DFT results

PBE0-D3(BJ)/SMD//B3LYP-D4 with no outer waters gives the aqueous conversion of [Y(H2PO4)(H2O)7]²⁺ (square antiprismatic, singlet, ligand bound by 1 phosphoryl O, protonated at phosphoryl O ×2) to [Y(H2PO4)(H2O)6]²⁺ (capped trigonal prismatic, singlet, ligand bound by 1 phosphoryl O, protonated at phosphoryl O ×2) (balanced by liquid water; ligand, in any protonation state: phosphate) (remark: not checked against measurements) a Gibbs energy change under standard-state conditions at 25 °C of -2.5 kJ mol⁻¹.
ωB97M-V/SMD//B3LYP-D4 with 12 explicit outer waters and a learned potential's vibrations gives the aqueous conversion of [CuF(H2O)3] (tetrahedral, singlet) to [CuF(H2O)2] (T-shaped, singlet) (balanced by liquid water) (remark: not checked against measurements; unsure by about 10 kJ/mol) a Gibbs energy change under standard-state conditions at 25 °C of 10.0 kJ mol⁻¹.
ωB97M-V/SMD//B3LYP-D4 with no outer waters gives the aqueous conversion of [In(HO2)(H2O)5]²⁺ (octahedral, singlet, ligand bound by 1 O, protonated at O) to [In(HO2)(H2O)6]²⁺ (capped octahedral, singlet, ligand bound by 1 O, protonated at O) (balanced by liquid water; ligand, in any protonation state: peroxide) (remark: not checked against measurements) a Gibbs energy change under standard-state conditions at 25 °C of 13.3 kJ mol⁻¹.
LC-ωPBE-D3(BJ)/SMD//B3LYP-D4 with no outer waters gives the aqueous conversion of C4H5O4⁻ (singlet, protonated at carboxyl O) to C4H5O4⁻ (singlet, closed by a hydrogen bond from an acidic OH to another of its oxygens, protonated at carboxyl O) (ligand, in any protonation state: succinate) (remark: not checked against measurements) a Gibbs energy change under standard-state conditions at 25 °C of -21.0 kJ mol⁻¹.